First-principles data

Within r2SCAN, Ruddlesden–Popper F4K2Ni (001) (19.4 Å film) (remark: not the ground state) is found to have a magnetic moment of 0.29 μB/atom.
FeNi4 (100) in C2/m (3.6 Å film) was studied in PBEsol, where its magnetic moment equals 1.11 μB/atom.
The (110) surface of CoCrO4 in Cmcm (8.9 Å film) was studied in HSE06, where its magnetic moment equals 0.67 μB/atom.
Within r2SCAN, Cs2MnO4Rb (100) in Imm2 (12.5 Å film) is found to have a magnetic moment of 0.25 μB/atom.
Fe3NiPt2 (110) in P4/mmm (11.2 Å film) was studied in PBEsol, where its magnetic moment equals 1.67 μB/atom.
Within HSE06, CrCs2I6In (110) in Fm-3m (16.6 Å film) (remark: not the ground state) is found to have a magnetic moment of 0.30 μB/atom.
Cu4MnSc5 (110) in P4/mmm (6.7 Å film) was studied in r2SCAN+rVV10 (remark: doubtful), where its magnetic moment equals 0.38 μB/atom.
RbSe2Ti (001) in C2/c (11.0 Å film) was studied in HSE06, where its magnetic moment equals 0.25 μB/atom.
Within vdW-DF2, Co5Mo (10-10) in P-62m (15.1 Å film) is found to have a magnetic moment of 0.70 μB/atom.
Co4Cu3Hf8Rh in I4/mmm was studied in r2SCAN, where its magnetic moment equals 0.23 μB/atom.
Within r2SCAN, a sheet of FeTa2S6 in C2/m (1 layer) is found to have a magnetic moment of 0.28 μB/atom.
A sheet of Hf3S2Se6V in Cm (2 layers) was studied in HSE06+D3(BJ), where its magnetic moment equals 0.08 μB/atom.
Br4CoCu2 (101) in I-42m (9.9 Å film) was studied in HSE06, where its magnetic moment equals 0.43 μB/atom.
perovskite LaO3V (100) in Pnma (11.0 Å film) was studied in PBEsol (remark: not the ground state), where its magnetic moment equals 0.40 μB/atom.
The (110) surface of Nb2Co3Cu in Ama2 (8.5 Å film) was studied in PBEsol, where its magnetic moment equals 0.23 μB/atom.
Within rev-vdW-DF2+SOC, 2H-Se2V in P63/mmc is found to have a magnetic moment of 0.30 μB/atom.